- cobalt indium oxide (Co₃InO₆) (R3): LDA (remark: doubtful: it includes the strain energy of another functional's geometry) formation energy -1.39 eV atom⁻¹
- zirconium chromium sulfide (ZrCrS₂) (Pmm2), on the lattice of ZrWS2: PBE magnetic moment 0.54 μ_B/atom